Calculated properties

underdense amorphous InGaZnO4 of density 4.75 g/cm³, In atom (neighbours O at 2.09, 2.11, 2.12 and 2.22 Å; nearest metal Ga at 3.08 Å; 1.76 Å from the defect) at an O vacancy (charge +1; the missing O was bonded to 1 In and 2 Ga; nearest metals In at 1.8 Å, Ga at 1.8 Å, Ga at 2.8 Å, Ga at 3.2 Å and Zn at 3.6 Å) by r2SCAN (remark: a learned potential made the glass; this form is never the stable one in HSE06) => atomic s spin population ρ_s in the PAW sphere 0.045 electrons, spin-up minus spin-down p occupancy of the atom's PAW sphere 0.039 electrons, atomic d spin population ρ_d within the PAW radius 0.012 electrons